Crystal & Space group & Case & Functional & Remark & Classical thermal barrier for electron capture from the 1D configuration-coordinate model, starting charge state +5 [eV] & Activation barrier for capture of an electron at charge +5, Marcus model [eV] \\
\hline
monoclinic HfO2 & P21/c & P on O's site, on the O site with 4 Hf neighbours at a mean 2.20 Å, net spin 0 μB at charge +5 and 1 μB at charge +4, in a metastable form at charge +5 & DD-r²SCAN & it has rearranged away from the named sites; one charge is never the lowest (negative U); an unsure charge correction; the carrier moves to other atoms on the way, and a lower barrier may exist; one vibration describes it poorly; such barriers missed their lab check, and real ones can be far lower & 1.67 & 0.30 \\